First-principles data

FeNbTe3 [P21/m] by r2SCAN+rVV10 => net moment per magnetic atom with spins free to turn 0.00 μB
iron oxide FeO [C2/c] by r2SCAN+U => net moment per magnetic atom with spins free to turn 0.00 μB
YCrO3 [Pnma] by r2SCAN => net moment per magnetic atom with spins free to turn 0.00 μB
MgMo2O4 [Fd-3m] by r2SCAN+U => net moment per magnetic atom with spins free to turn 0.00 μB